Computed values

[scalar-relativistic r²SCAN] an isolated pair of neutral Kr and Ru atoms, lowest electronic state found, relative to the separate atoms (remark: not checked against measurements): interaction energy (0.3 Å apart) = 9728.8 eV, interaction energy (0.4 Å apart) = 4607.5 eV, interaction energy (0.45 Å apart) = 3298.3 eV, interaction energy (0.5 Å apart) = 2349.3 eV, interaction energy (0.6 Å apart) = 1285.7 eV, interaction energy (0.7 Å apart) = 766.8 eV
[rev-vdW-DF2] CF2O* → CF2* + O* on Rh(111) (remark: not checked against measurements): reaction energy (each species adsorbed separately) = -0.09 eV
[transition-state theory on PBEsol] single W atom adsorbed at an A-type, square-microfaceted step of Ru(0001) (remark: the same calculation in r2SCAN+rVV10 missed its lab check on barriers; the adatom is metastable, as it's lower once it enters or rearranges the surface; the prefactor is assumed, and may be tenfold off): rate per path of descending the step by exchange (25 °C) = 520000 s⁻¹, rate per path of descending the step by exchange (100 °C) = 1.1e+07 s⁻¹, rate per path of descending the step by exchange (250 °C) = 3.8e+08 s⁻¹, rate per path of descending the step by exchange (400 °C) = 2.7e+09 s⁻¹
[transition-state theory with Eckart tunneling on PW6B95-D3(BJ)//ωB97X-D3(BJ)] BCl3 + CH3CH(CH3)OH → BCl2OCH(CH3)2 + HCl (gas-phase protonolysis) (remark: the same calculation in ωB97M-V missed its lab check on rates): log10 of the rate constant in cm³ molecule⁻¹ s⁻¹ (100 °C, high-pressure limit) = -17.5, log10 of the rate constant in cm³ molecule⁻¹ s⁻¹ (200 °C, high-pressure limit) = -17.0, log10 of the rate constant in cm³ molecule⁻¹ s⁻¹ (300 °C, high-pressure limit) = -16.6, log10 of the rate constant in cm³ molecule⁻¹ s⁻¹ (400 °C, high-pressure limit) = -16.3
[harmonic transition-state theory on RPBE//rev-vdW-DF2] Al(CH3CH(CH2)CH3)2* + ScCl3* → Al(CH3CH(CH2)CH3)2Cl* + ScCl2* on the Al/Sc-terminated Al3Sc(111) surface: log10 of the forward rate constant in s⁻¹ (200 °C, per site at unit coverages) = 0.4, log10 of the forward rate constant in s⁻¹ (300 °C, per site at unit coverages) = 2.6, log10 of the forward rate constant in s⁻¹ (400 °C, per site at unit coverages) = 4.1, log10 of the backward rate constant in s⁻¹ (300 °C, per site at unit coverages) = 10.1
[r²SCAN] wurtzite ZnO (space group P63mc), P on O's site, charge -1: Bader charge of Zn (mean over 4 atoms 2.2 Å from the defect's centre) = 1.05 e, Bader charge of Zn (one atom 3.1 Å from the defect's centre) = 1.28 e, Bader charge of O (mean over 3 atoms 3.3 Å from the defect's centre) = -1.28 e, Bader charge of O (mean over 7 atoms 3.4 Å from the defect's centre) = -1.27 e
[PBE0-D3(BJ)//ωB97X-D3(BJ)] the reactant complex of the gas-phase protolysis RhCl(CO)2 + (CH3)3CNH2 → Rh((CH3)3CNH)(CO)2 + HCl, singlet (remark: not checked against measurements): enthalpy at 298 K relative to the separated reactants = -170.0 kJ/mol
[LAK ΔSCF on r²SCAN geometries] a-InGaZnO (In:Ga:Zn = 5:1:3), O atom (of a hydroxyl; neighbours Ga at 1.95 Å (which has 4 O), Zn at 1.96 Å (4 O), In at 2.43 Å (5 O); H at 1.082 Å; 1.08 Å from the defect) at interstitial H (charge -1; as a hydroxyl; nearest metals Zn at 2.4 Å, Ga at 2.5 Å, In at 2.6 Å, In at 2.7 Å and In at 2.8 Å) (remark: a learned potential made the glass; metals trap two of the electrons, and in HSE06 such forms are almost never as stable as charge +1; without the cell's charged background, about 0.2 eV higher per unit of positive charge): core-level O 1s binding-energy shift (relative to its element's mean in the defect-free film) = 1.31 eV
[harmonic transition-state theory on optB88-vdW//rev-vdW-DF2] reaction Ti(N(CH3)2)4* → Ti(N(CH3)2)3* + N(CH3)2* on Si-terminated C54-TiSi2(111) precovered with 8.8 Cl per nm², A = 1.82 nm² (remark: the same calculation in rev-vdW-DF2 missed its lab check on clean surfaces' barriers; the surface itself rearranges; the layer rearranges into a higher form than its reference, and a lower one may exist; may include a further rebuilding of the surface; any barrier to entering the layer is left out; only an estimate, as no saddle converged; may be too fast, as any rise to the separated fragments isn't counted): log10 of the reaction probability per collision from the gas (300 °C, if the layer doesn't block it) = -6.9
[one-shot HSE06 on r²SCAN+rVV10 orbitals and geometries] a free-standing (100) film of 6 cation layers cut from polar orthorhombic (Pca21) HfO2, polar axis c, bare (remark: not checked against measurements; the k-mesh can miss a band edge): ionisation energy (mean of both faces) = 8.44 eV, electron affinity (mean of both faces) = 2.90 eV, calculated band gap (counting any surface states) = 5.54 eV
[PBEsol ΔSCF on HSE06 geometries] SiO2 on Si(001) (model 3), O atom (bonded to 3 Si at 1.75 to 1.82 Å; 2.1 Å from the defect's centre; 2.1 Å into the Si from the interface) at a regular Si-Si bond with added H (charge +1; 1.1 Å into the Si from the interface) in a stack (remark: atoms' shifts narrowly missed their lab check; one small model of the interface; the named bond stays whole, and another breaks): core-level O 1s binding-energy shift (relative to the same atom without the defect) = 1.93 eV, initial-state part of the O 1s shift (relative to the same atom without the defect) = 2.29 eV, final-state (screening) part of the O 1s shift (relative to the same atom without the defect) = -0.36 eV
[r²SCAN+rVV10] clean Cu(111), reaction Hf(NMe2)4 → Hf(NMe2)3* + NMe2* (Hf(NMe2)4 = tetrakis(dimethylamido)hafnium) at a full inhibitor layer of benzotriazole (bound by benzotriazole → C6H4N3* + ½ H2; 4.7 per nm²), less one molecule per cell,, supercell area of 1.48 nm² (remark: not checked against measurements; from a constrained structure, not a true saddle; the inhibitors move aside, over an unknown barrier): transition-state energy (relative to the separated reactants) = 2.27 eV, activation barrier (from the adsorbed state) = 2.92 eV
[PBE0-D3(BJ)//ωB97X-D3(BJ)] gas-phase DI channel e⁻ + CHClI → 2e⁻ + CHI⁺ + Cl (remark: not checked against measurements): thermochemical threshold energy at 0 K = 12.45 eV
[transition-state theory on rev-vdW-DF2//r²SCAN+rVV10] a-Al2O3 (7.2 OH/nm²), reaction Hthd → thd* + H* (by O-H scission; Hthd = 2,2,6,6-tetramethyl-3,5-heptanedione (enol)), surface cell area 2.22 nm², p = 10 Pa (remark: this method missed its lab check on sticking probabilities; one patch of a glass that a learned potential made; the slab has a lower form; with estimated vibrations): log10 of the rate constant of the reaction from the adsorbed state in s⁻¹ (250 °C) = 4.2
[CCSD(T)//ωB97X-D3(BJ)] gas-phase dissociation SiCl2(NHMe2) → SiCl(NHMe2) + Cl (remark: not checked against measurements): bond dissociation energy at 0 K = 4.44 eV
[HSE06 on r²SCAN geometries] a-InGaZnO (In:Ga:Zn = 1:1:2), Zn atom (neighbours O at 1.87, 1.89 and 1.90 Å; nearest metal Zn at 2.70 Å; 2.41 Å from the defect) at an O vacancy (charge +2; the missing O was bonded to 1 In, 1 Ga and 2 Zn; nearest metals Zn at 2.4 Å, In at 2.4 Å, Zn at 2.6 Å, Ga at 2.8 Å and Ga at 3.6 Å) (remark: such values missed their lab check; a learned potential made the glass; includes a lasting rearrangement of the glass): quadrupole coupling C_Q of ⁶⁷Zn = 53.2 MHz, field-gradient asymmetry η = 0.30